crystal  symmetry  theory  result
Ba₂ScTeO₆  No. 225  r²SCAN  C11 260 GPa; C12 84.0 GPa; C44 89.1 GPa
PdCu2Zn6  P-62m  r²SCAN  C11 201 GPa; C12 105 GPa; C13 78.3 GPa; C33 183 GPa; C44 13.9 GPa
Ba₂Co₃F₁₀  No. 12  r²SCAN+U  C46 1.6 GPa
Y₂CoRhZn  No. 44  r²SCAN  C11 138 GPa; C12 72.2 GPa; C13 82.9 GPa; C22 152 GPa; C23 51.8 GPa; C33 151 GPa
C4H8Cl3MoO2  P-1  r²SCAN+rVV10  C24 0.0 GPa; C25 1.6 GPa; C26 -2.9 GPa; C34 3.3 GPa; C35 -1.6 GPa; C36 -0.9 GPa
Sr2Rh4ZnSn3  P-4m2  r²SCAN  C11 139 GPa; C12 65.8 GPa; C13 90.4 GPa; C33 134 GPa; C44 33.5 GPa; C66 34.8 GPa
HfTaMo  No. 74  r²SCAN  C44 76.9 GPa; C55 57.6 GPa; C66 60.2 GPa
TiNb₂S₆  No. 12  r²SCAN+rVV10  C11 49.4 GPa; C12 20.4 GPa; C13 29.6 GPa; C22 171 GPa; C23 26.6 GPa; C33 130 GPa
KYbP₂O₇  No. 14  r²SCAN  C46 -2.0 GPa
CaPdPt2Si2  P-3m1  r²SCAN  C11 241 GPa; C12 125 GPa; C13 77.9 GPa; C33 115 GPa; C44 45.5 GPa; C14 23.7 GPa
Mg₃Ni₂In₂  No. 166  r²SCAN  C11 145 GPa; C12 90.4 GPa; C13 31.7 GPa; C33 108 GPa; C44 32.8 GPa; C14 3.5 GPa
Y₄RhSn₈  No. 25  r²SCAN  C44 33.3 GPa; C55 33.9 GPa; C66 50.9 GPa
zinc-blende MnS  -  r²SCAN  C11 74.8 GPa; C12 52.4 GPa; C44 25.0 GPa
LaPd₅Sb  No. 148  r²SCAN  C11 181 GPa; C12 134 GPa; C13 79.1 GPa; C33 242 GPa; C44 26.5 GPa; C14 -2.0 GPa
SrVO₂(PO₄)  No. 14  r²SCAN  C46 -3.2 GPa
C₆H₁₆N₆NiS₂  No. 2  r²SCAN+rVV10  C24 -4.8 GPa; C25 1.1 GPa; C26 -1.8 GPa; C34 1.4 GPa; C35 -13.5 GPa; C36 -3.5 GPa
LaY₅Ag₆  No. 65  r²SCAN  C44 29.1 GPa; C55 31.4 GPa; C66 22.4 GPa
Sr₂Se₃  No. 15  r²SCAN+rVV10  C44 20.8 GPa; C55 35.2 GPa; C66 18.7 GPa; C15 -14.4 GPa; C25 -7.4 GPa; C35 8.0 GPa
C₈H₆O₅Pb  No. 14  r²SCAN+rVV10  C11 76.1 GPa; C12 27.6 GPa; C13 37.3 GPa; C22 34.7 GPa; C23 21.8 GPa; C33 47.8 GPa
C20H22N4O6S2  P-1  r²SCAN+rVV10  C44 2.8 GPa; C55 4.7 GPa; C66 11.6 GPa; C14 1.9 GPa; C15 5.7 GPa; C16 11.8 GPa
SrPt₂InSb  No. 11  r²SCAN  C44 29.0 GPa; C55 28.7 GPa; C66 12.5 GPa; C15 6.3 GPa; C25 -5.6 GPa; C35 1.8 GPa
CoTi₄S₈  No. 12  r²SCAN  C44 64.3 GPa; C55 36.3 GPa; C66 38.0 GPa; C15 0.4 GPa; C25 -7.8 GPa; C35 8.1 GPa
Ba₃Ag₄Al₂  No. 12  r²SCAN  C46 -5.1 GPa
GeAsSe  No. 52  r²SCAN+rVV10  C44 8.7 GPa; C55 11.8 GPa; C66 46.7 GPa